DFT results

P1 Pt2 Se15 Sn4 Ta2 (Pm, no. 6) (middle dopant–dopant configuration) was studied in HISS (remark: doubtful: it includes the strain energy of another functional's geometry), where its pair interaction energy (negative = attractive) equals -0.332 eV.

Within DFT-r2SCAN, C2 In1 Nb4 Ni1(11-20) (P-6m2, no. 187) (6.2 Å thick film) is found to have an average nearest-neighbour interatomic distance of 2.232 Å, a slab thickness between the outermost nuclei of 4.712 Å and a closest atom–atom distance of 2.048 Å.